DFT results

At the r²SCAN level, titanium disilicide (space group Fddd, no. 70) (C54 structure, axes b < a < c, in compression along [001], other stresses relaxed) (remark: past the first instability in r2SCAN) shows a shortest Ti-Si distance (among the unstrained crystal's neighbours, at the highest stress) of 2.32 Å, a longest Ti-Si distance (among the unstrained crystal's neighbours, at the highest stress) of 3.01 Å, a shortest Si-Si distance (among the unstrained crystal's neighbours, at the highest stress) of 2.33 Å and a longest Si-Si distance (among the unstrained crystal's neighbours, at the highest stress) of 3.00 Å.
According to r²SCAN, Ti occupying Si sites at a symmetric tilt boundary in C11b MoSi<sub>2</sub> (boundary plane (112), tilt axis [1-10]) (1.22 solute atoms per nm²) has a shortest Ti-Si distance of 2.56 Å, a shortest Ti-Mo distance of 2.71 Å, a Bader charge of the Ti solute of 1.34 e and an expansion normal to the boundary, relative to the clean one of 0.03 Å.